double perovskite LiBa₂O₆I was studied in DFT (PBEsol), where its compression modulus equals 87 GPa.
Within DFT (LDA), 3R-TaSe2 in R3m (at 2 GPa) is found to have an electronic DOS in a window of about ±0.2 eV centered on the Fermi energy of 0.778 states/eV per atom and an average band velocity magnitude at EF of 2.946 10⁵ m/s.
Within DFT (PBEsol), YAlO₂S in No. 99 is found to have an optical constant n at 193 nm of 2.642, an absorption index k at 193 nm of 1.238, a directionally averaged long-wavelength refractive index of 2.161 and a ne − no of -0.014.
Y₄Ag₃Cd in No. 123 was studied in DFT (r2SCAN), where its formation energy from the elements equals -0.37 eV per atom.
Ba₄CuAuAs₂ in No. 123 was studied in DFT (r2SCAN), where its harmonic mean of the directional hole effective masses equals 0.210 m0.
Rh7Zn in Fm-3m was studied in r²SCAN+D3(BJ)-ATM+SOC, where its formation energy from the elements equals -0.10 eV per atom.
CaCu₂GeS₄ in No. 121 was studied in RS-DDH, where its lowest photon energy hν with α ≥ 10 μm⁻¹ equals 3.033 eV, its R at 589 nm equals 21.01 %, its optical constant n at 589 nm equals 2.692, its absorption index k at 589 nm equals 0.000, its optical constant n at 193 nm equals 2.164 and its absorption index k at 193 nm equals 1.208.
Within EAM (force field), PtNiCu₂Al₆ in No. 156 (-0.5% biaxial strain in the (0001) plane) is found to have a volume per atom of 15.8 A^3/atom.